DFT results

crystal & space group & functional & electron effective mass m* [mₑ] & observed \\
\hline
triclinic Y$_{4}$Al$_{4}$O$_{11}$ & P1, #1 & r²SCAN, without spin-orbit coupling, over all directions & 2.23 & - \\
triclinic Ca$_{3}$MgCdO$_{5}$ & P1, #1 & HSE06 with spin-orbit coupling where it matters, over all directions & 0.39 & - \\
monoclinic lithium tellurate & P2$_{1}$/c, #14 & r²SCAN+rVV10 & 0.72 & - \\
hexagonal carborundum & P6cc, #184 & r²SCAN & 0.45 & SiC (α, P63mc): electron mass 0.6 m_e (averaged effective mass) \\
monoclinic Zn$_{6}$Ni$_{23}$FeO$_{30}$ & Cm, #8 & r²SCAN+U, without spin-orbit coupling, over all directions & 0.31 & - \\
Mg2GaPN4 & Pmn21 & HSE06 with spin-orbit coupling where it matters, over all directions & 0.33 & - \\
trigonal InAlTeO$_{6}$ & P312, #149 & r²SCAN+rVV10 & 0.30 & - \\
trigonal Cs$_{3}$K(TeO$_{3}$)$_{2}$ & P$\bar{3}$, #147 & r²SCAN+rVV10 & 1.75 & - \\